Simulation summary

Compound & Symmetry & System & Theory & Average ε∞ & Isotropically averaged refractive index n(λ → ∞) \\
\hline
RbK3Na4S4 & I4mm & +5.4% shear, axes [100] and [001] & r2SCAN+D4 & 3.265 & 1.807 \\